First-principles data

Within r²SCAN+rVV10, O4PSn in C2, #5 is found to have a theoretical band gap E_g of 4.03 eV.